| Crystal | Space group | Case | Method | Remark | ⁶⁹Ga isotropic hyperfine coupling [MHz] | Dipolar hyperfine coupling T(⁶⁹Ga) (A∥ = A_iso + 2T) [MHz] |
|---|---|---|---|---|---|---|
| gallium(III) nitride | - | Mn-Be pair (Mn(Ga)–Beᵢ), charge +1, spin 5/2, about Cs symmetry, nucleus: Ga with 4 N at 1.91 to 2.00 Å and 1 Be at 2.61 Å, 3.49 Å from the atom with the most spin, mean of 2 alike | r2SCAN on HSE06 geometries | the isotropic part lacks core polarization; in a test radical the isotropic part was over 25% off the all-electron value | 8.22 | 0.63 |
| β-Ga2O3 | C2/m | S on O's site next to Zn on Ga's site, charge 0, spin 1/2, on the Ga site with 4 O at a mean 1.84 Å and the O site with 3 Ga at a mean 1.91 Å, about Cs symmetry, nucleus: Ga with 4 O at 1.83 to 1.88 Å, 3.21 Å from the atom with the most spin, mean of 2 alike | DD-PBE0 on HSE06 geometries | this charge is never the stable one; the isotropic part lacks core polarization | -13.2 | 0.33 |